Calculated properties

crystal	space group	system	theory	remark	result
C1 Mo1	P6̄m2	vacancy-assisted Rh migration, on C's site, paired with a vacancy of C, rich limits set by the pure elements or spontaneous vacancies, ignoring other compounds	RPBE on r2SCAN geometries	the same calculation in r2SCAN missed its lab check; an upper bound; diffusion in real samples may be far faster	activation energy of diffusion with equilibrium vacancies (Mo-rich) 3.19 eV; activation energy of diffusion with equilibrium vacancies (C-rich) 3.56 eV
one N atom on free-standing monolayer h-BN with a four-atom hole (one B and its three neighbours)	-	-	r2SCAN+rVV10	barely checked against measurements	binding energy (at its deepest site, against the free atom, positive if bound) 6.48 eV; energy relative to ½ N2 (at its deepest site) -1.70 eV; energy relative to an adatom on the pristine sheet (at its deepest site) -6.30 eV
atomic Si adsorbed on Si-terminated C54-TiSi2(111) precovered with 8.8 Si per nm²	-	1.82 nm² cell	rev-vdW-DF2	this method missed its lab check on clean surfaces; the search may have missed a lower arrangement of the layer	formation energy (against SiH4(g) and H2(g)) -0.15 eV
non-crystalline Zr₂Al₂O₇	-	one N2 molecule, at one cell's bottleneck, in a ring of 3 Al, 2 Zr and 5 O atoms, centred 1.45 Å from the nearest atom of the undisturbed glass, closest contact N to O 2.20 Å, at the transition state	r2SCAN+rVV10	a learned potential made the glass; bonds of the glass change; for the intact gas, which may also react with the glass; a lower path may be missing	harmonic wavenumber of the guest with the glass held still (highest mode) 2290 cm-1; harmonic wavenumber of the guest with the glass held still (2nd highest mode) 500 cm-1; harmonic wavenumber of the guest with the glass held still (3rd highest mode) 390 cm-1; harmonic wavenumber of the guest with the glass held still (4th highest mode) 280 cm-1; harmonic wavenumber of the guest with the glass held still (5th highest mode) 230 cm-1
reaction EtCpH* → (EtCp)* + H* on Si-terminated NiSi2(111) precovered with 13.0 Si per nm²	-	1.15 nm² cell, EtCpH: 1-ethylcyclopentadiene	harmonic transition-state theory on RPBE//rev-vdW-DF2	the barrier may be too high, as the path starts above the reactants' lowest state; the surface itself rearranges	log10 of the reaction probability per collision from the gas (300 °C) -12.8
supported Sb_4 cluster on Ru(0001) with a quarter-monolayer (2×2) adlayer of hcp-site O	-	lowest form found, unreacted with the surface	r2SCAN+rVV10	this method missed its lab check; the slab's magnetism may be an artefact	binding energy per atom against isolated adatoms (positive if bound) -0.24 eV; energy to detach one atom as an isolated adatom -0.80 eV; binding energy per atom against free atoms (positive if bound) 3.89 eV
the transition state of the gas-phase silylation TaI5 + Si2Cl6 → Ta(SiCl3)I4 + SiCl3I	-	singlet path	ωB97X-D3(BJ)	-	Ta-I distance (breaking bond) 2.93 Å; Ta-I Mayer bond order (breaking bond) 0.56; Si-Si distance (breaking bond) 2.78 Å; Si-Si Mayer bond order (breaking bond) 0.47; Ta-Si distance (forming bond) 3.35 Å; Ta-Si Mayer bond order (forming bond) 0.17
HfF4(100)	-	reaction Hf* + 4 F* + 2 THF(g) → Hf vacancy + HfF4(THF)2(g) at a top Hf atom (originally bonded to 6 F), 1.52 nm² cell	RPBE//r2SCAN+rVV10	not checked against measurements	overall reaction energy per atom removed -0.02 eV
amorphous In-Ga-Zn-O (In:Ga:Zn = 3:2:1)	-	In atom (neighbours O at 2.03, 2.07, 2.14, 2.14 and 2.31 Å; nearest metal In at 3.02 Å; 2.53 Å from the defect) at an O vacancy with one H 3.1 Å away (charge 0; as H on metal; the missing O was bonded to 2 In and 2 Ga; the metals nearest to the vacant site are Zn at 2.2 Å, In at 2.2 Å, In at 2.3 Å, In at 2.5 Å and Ga at 3.6 Å)	HSE06 on r2SCAN geometries	a learned potential made the glass; it may ionize in a larger cell; this form is never the stable one in HSE06	net s spin on the atom (in its PAW sphere) 0.008 electrons; net p spin on the atom (in its PAW sphere) 0.001 electrons; net d spin on the atom (in its PAW sphere) 0.001 electrons
ordered In₀.₂₅Al₀.₇₅P	P4̄3m	Ir-on-In substitution (IrIn), an ordered alloy, with the pure elements as reservoirs	r2SCAN with HSE06 band edges	not checked against measurements	formation energy with Fermi level in mid gap 2.04 eV; most stable charge with Fermi level in mid gap 0.00 e
Si(111), each top Si atom capped by one F, after adsorption of 5.2 F nm⁻²	-	1.15 nm² cell	r2SCAN+rVV10	a rebuilt layer, which a real surface needn't reach; this method missed its lab check on level shifts	shift of the vacuum level from the unmodified surface (against the potential deep in the slab) -0.24 eV
VSi2	P6222	He trapped at a vacancy of V, He next to 10 Si and 4 V, including the vacancy's formation, He taken from He gas, removed V referred to the pure element	PBEsol on rescaled r2SCAN geometries	not checked against measurements	solution energy (without zero-point energy) 4.50 eV; solution energy (with zero-point energy from r2SCAN) 4.62 eV